Calculated properties

r2SCAN predicts that Fe2Co(110) [I4/mmm, No. 139] has an E_vac − EF of 4.88 eV.
r2SCAN predicts that Fe5Si2B [I4/mcm] has an E_form of -0.22 eV atom⁻¹.
r2SCAN gives NbMnP [Pnma, No. 62] a bulk modulus B0 of 183 GPa.
HSE06+D3 gives CuBe2GaTe4 [I-42m] a net magnetic moment μ of 0.00 μB/atom.
r2SCAN gives Eu3InO [Pm-3m] (remark: the magnetic order is undecided) a largest local moment of 6.67 Bohr magnetons, a magnetisation μ0M of 0.00 T, an absolute DOS spin polarization at EF of 0.00 % and a lowest energy among non-FM spin configurations, referenced to FM of -1 meV per magnetic atom.
r²SCAN+rVV10 gives AgCuZnGeTe4(213) [I-4, No. 82] a surface formation energy of 0.49 J m⁻².
r2SCAN predicts that Mn2Rh [Cmcm, No. 63] has a bulk modulus B0 of 135 GPa.
r²SCAN+rVV10 gives OsVTe3 [P2_1/m, No. 11] a shear modulus of 22 GPa and an E-modulus of 54 GPa.
r2SCAN predicts that the (011) surface of Hf5Co [Cmcm] (no spin) has a surface formation energy of 2.09 J m⁻².
r2SCAN gives Li2MgSnS4 [I-4, No. 82] a shear modulus of 17 GPa and an E-modulus of 45 GPa.
r2SCAN gives pyrochlore Hg2Ru2O7 a shear modulus of 83 GPa and an E-modulus of 216 GPa.
r2SCAN gives Sc4FeAl3 [Im-3m] a D_calc of 3.52 g/cm³, a decomposition energy ΔEd (compound minus competing phases) of 49 meV atom⁻¹, an energy of cohesion of 4.29 eV atom⁻¹ and a DOS(EF) of 0.46 per eV per atom.
r2SCAN gives NbVB4 [P6/mmm] a mean atomic volume of 8.5 A^3/atom.
r²SCAN+U predicts that Fe2P2O7 [P-1, No. 2] has a shear modulus of 51 GPa and an E-modulus of 133 GPa.
r2SCAN gives Mn2FeGa3 [P4/mmm, No. 123] a bulk modulus B0 of 113 GPa.
G0W0 with spin-orbit coupling gives cubic antiperovskite Ca3AsN a calculated band-gap energy of 1.91 eV.